{"compound": "gas-phase dissociative electron attachment e⁻ + WCl5(OtBu) → WCl5⁻ + OtBu", "method": "B2GP-PLYP-D3(BJ)//ωB97X-D3(BJ)", "remark": "not checked against measurements", "thermochemical threshold at 0 K [eV]": 0.12}
{"compound": "Ni(OH)(hfac) + e⁻ → Ni(OH) + hfac⁻ (gas-phase DEA)", "system": "hfac: hexafluoroacetylacetonato", "method": "ωB97M-V//ωB97X-D3(BJ)", "remark": "not checked against measurements", "thermochemical threshold at 0 K [eV]": 0.32}
{"compound": "the gas-phase dissociative electron attachment e⁻ + Ti(OEt)2 → Ti(OEt)⁻ + OEt", "method": "CCSD(T)//ωB97X-D3(BJ)", "remark": "not checked against measurements; a structure keeps a stray imaginary mode", "thermochemical threshold at 0 K [eV]": 4.38}
{"compound": "the gas-phase dissociative electron attachment e⁻ + IrCp(N2) → Ir(N2) + Cp⁻", "method": "CCSD(T)//ωB97X-D3(BJ)", "remark": "not checked against measurements", "thermochemical threshold at 0 K [eV]": 1.76}
{"compound": "gas-phase dissociative ionization e⁻ + Sn(tBu)(NMe2) → Sn(tBu) + NMe2⁺ (rearranged) + 2 e⁻", "method": "B2GP-PLYP-D3(BJ)//ωB97X-D3(BJ)", "remark": "not checked against measurements", "thermochemical threshold at 0 K [eV]": 8.45}
{"compound": "gas-phase dissociative ionization e⁻ + SnCl2(NHMe2) → SnCl2⁺ + HNMe2 + 2 e⁻", "method": "CCSD(T)//ωB97X-D3(BJ)", "remark": "not checked against measurements", "thermochemical threshold at 0 K [eV]": 11.21}
{"compound": "the gas-phase dissociative ionization e⁻ + LaCp2Br → LaCp2 + Br⁺ + 2 e⁻", "method": "ωB97M-V//ωB97X-D3(BJ)", "remark": "not checked against measurements", "thermochemical threshold at 0 K [eV]": 16.54}
{"compound": "the gas-phase dissociative ionization e⁻ + Ru(allyl)I(CO) → Ru(allyl)I + CO⁺ + 2 e⁻", "method": "CCSD(T)//ωB97X-D3(BJ)", "remark": "not checked against measurements; some of this molecule's thresholds have a large triples correction", "thermochemical threshold at 0 K [eV]": 16.13}
{"compound": "InCl2⁺ + NC4H8 + 2e⁻ channel in electron ionization of gas-phase InCl2(NC4H8)", "system": "ligand: pyrrolidino", "method": "CCSD(T)//ωB97X-D3(BJ)", "remark": "not checked against measurements", "thermochemical threshold at 0 K [eV]": 10.58}
{"compound": "gas-phase EI dissociative ionization Sn(C3H5)Cl3 + e⁻ → SnCl3 + C3H5⁺ + 2 e⁻", "method": "CCSD(T)//ωB97X-D3(BJ)", "remark": "not checked against measurements", "thermochemical threshold at 0 K [eV]": 10.43}
{"compound": "gas-phase PF3⁺ formation via e⁻ + Fe(CO)3(PF3) → Fe(CO)3 + PF3⁺ + 2e⁻", "method": "B2GP-PLYP-D3(BJ)//ωB97X-D3(BJ)", "remark": "not checked against measurements; a ground state's spin is unsure; spin-contaminated", "thermochemical threshold at 0 K [eV]": 13.10}
{"compound": "gas-phase dissociative ionization e⁻ + InMe3(OMe2) → InMe3 + Me2O⁺ + 2 e⁻", "method": "CCSD(T)//ωB97X-D3(BJ)", "remark": "not checked against measurements", "thermochemical threshold at 0 K [eV]": 10.50}
{"compound": "gas-phase ion-pair formation e⁻ + HfI(NMe2) → HfI⁻ + NMe2⁺ (rearranged) + e⁻", "method": "r2SCAN-D4//ωB97X-D3(BJ)", "remark": "not checked against measurements", "thermochemical threshold at 0 K [eV]": 9.13}
{"compound": "gas-phase dissociative ionization e⁻ + BBr3(NHMe2) → BBr3 + HNMe2⁺ + 2 e⁻", "method": "CCSD(T)//ωB97X-D3(BJ)", "remark": "not checked against measurements", "thermochemical threshold at 0 K [eV]": 9.83}
{"compound": "gas-phase ion-pair formation e⁻ + Pd(NH2)(acac) → Pd(NH2)⁺ + acac⁻ + e⁻", "system": "acac: acetylacetonato", "method": "B2GP-PLYP-D3(BJ)//ωB97X-D3(BJ)", "remark": "not checked against measurements", "thermochemical threshold at 0 K [eV]": 8.09}
{"compound": "the gas-phase dissociative ionization e⁻ + Cr(C6H6)(CO)3 → Cr(CO)3⁺ + C6H6 + 2 e⁻", "method": "PBE0-D3(BJ)//ωB97X-D3(BJ)", "remark": "not checked against measurements", "thermochemical threshold at 0 K [eV]": 8.85}
{"compound": "Cl⁻ + In(SiCl3)Cl⁺ ion-pair channel of gas-phase In(SiCl3)Cl2 under electron impact", "method": "CCSD(T)//ωB97X-D3(BJ)", "remark": "not checked against measurements", "thermochemical threshold at 0 K [eV]": 7.37}
{"compound": "the gas-phase dissociative ionization e⁻ + NbF5(PMe3) → NbF5 + PMe3⁺ + 2 e⁻", "method": "B2GP-PLYP-D3(BJ)//ωB97X-D3(BJ)", "remark": "not checked against measurements", "thermochemical threshold at 0 K [eV]": 8.94}
{"compound": "gas-phase ion-pair formation e⁻ + MgCp(iPr) → Mg(iPr)⁺ + Cp⁻ + e⁻", "method": "PBE0-D3(BJ)//ωB97X-D3(BJ)", "remark": "not checked against measurements", "thermochemical threshold at 0 K [eV]": 8.05}
{"compound": "the gas-phase dissociative ionization e⁻ + ZrF3(NMe2) → ZrF3 + NMe2⁺ (rearranged) + 2 e⁻", "method": "ωB97M-V//ωB97X-D3(BJ)", "remark": "not checked against measurements", "thermochemical threshold at 0 K [eV]": 9.60}
{"compound": "the gas-phase dissociative electron attachment e⁻ + Cu(nacnac)(CNMe) → Cu(CNMe)⁻ (as loosely held pieces) + nacnac", "system": "CNMe: methyl isocyanide, nacnac: N,N'-dimethyl-2,4-pentanediiminato", "method": "r2SCAN-D4//ωB97X-D3(BJ)", "remark": "not checked against measurements", "thermochemical threshold at 0 K [eV]": 3.81}
{"compound": "the gas-phase dissociative electron attachment e⁻ + Cu(NEt2) → Cu + NEt2⁻", "method": "CCSD(T)//ωB97X-D3(BJ)", "remark": "not checked against measurements", "thermochemical threshold at 0 K [eV]": 1.51}
{"compound": "gas-phase dissociative ionization e⁻ + NbF5(NMe3) → NbF5 + NMe3⁺ + 2 e⁻", "method": "B2GP-PLYP-D3(BJ)//ωB97X-D3(BJ)", "remark": "not checked against measurements", "thermochemical threshold at 0 K [eV]": 9.10}
{"compound": "the gas-phase dissociative ionization e⁻ + CoCp(SMe2) → CoCp⁺ + Me2S + 2 e⁻", "method": "ωB97M-V//ωB97X-D3(BJ)", "remark": "not checked against measurements", "thermochemical threshold at 0 K [eV]": 8.08}